DFT results

Task: estimate the rev-vdW-DF2 result for GaAs₅Se₆Te₃ in No. 156 (-3% biaxial strain in the (0001) plane).
Answer: theoretical band gap 0.00 eV